Computed values

Task: estimate the optB88-vdW result for BaPtInSn2 (space group #44).
Answer: theoretical energy band gap 0.00 eV